Simulation summary

Calculations on Ba2NiPt6P in #166 with r²SCAN yield a magnetization of 0.057 T and a P(E_F) of -25 %.

With r²SCAN, we obtain for VAsP in C2/m a number of electrons in occupied 3p states per P atom of 3.4 and a P 3p-band center vs. E_F (occupied states) of -3.95 eV.

With r²SCAN, we obtain for CaPt2B in #180 an ω_p of 3.34 eV, a Fermi-surface rms average of v_F of 4.16 ×10⁵ m/s, a figure of merit ρ_0λ of 19.1 ×10⁻¹⁶ Ω m², a minimum unscreened plasma frequency of 2.62 eV, a maximum plasma frequency of 4.45 eV and a ρλ product along the best axis of 12.0 ×10⁻¹⁶ Ω m².

Calculations on ZrNbMo in #107 with r²SCAN yield a number of electrons in occupied 4d states per Zr atom of 3.0, a Zr 4d-band center vs. E_F (occupied states) of -1.64 eV, a number of electrons in occupied 4d states per Nb atom of 4.2, a Nb 4d-band center vs. E_F (occupied states) of -1.77 eV, a number of electrons in occupied 4d states per Mo atom of 5.3 and a Mo 4d-band center vs. E_F (occupied states) of -1.81 eV.

With r²SCAN, we obtain for Sr3AgAu3 in #12 a N(E_F) with SOC of 0.53 per eV per atom.

Calculations on TlMnPdCl6 in #1 with r²SCAN+U+rVV10 yield a hole effective mass m_h* at 19° to the [011] axis of 2.8 mₑ, a hole effective mass m_h* at 4° to the [1−10] axis of 3.4 mₑ and a hole effective mass m_h* at 20° to the [11−1] axis of 9.3 mₑ.

Calculations on La6Ir3Ag in #11 with r²SCAN yield a second-order elastic constant C46 of 0.7 GPa.

Calculations on MgGaAlS4 in Imma with r²SCAN yield a shear modulus of 46.9 GPa, a Young's modulus of elasticity of 119 GPa, a Poisson ratio (ν) of 0.27, a ρ of 3.15 g cm⁻³, a bulk modulus of 87.8 GPa and an A_U of 0.69.